DFT results

* H_O (one H on an O site) in amorphous In-Hf-Zn oxide with In:Hf:Zn = 3:1:2, charge 0, with H bonded to In at 1.89 Å, In at 2.30 Å, and 2.67 Å from the nearest O: r²SCAN (remark: a learned potential made the glass) Bader charge of H -0.47 e